Computed values

We ran PBE on a film, in (11$\bar{2}$0) orientation, of As1 In2 P1 (thickness ≈ 10 Å, indexed as {110} in the underlying cubic cell, Sb substituted for the outermost In) and found that its density of states within about 0.2 eV of the Fermi level is 0.666 states/eV per atom.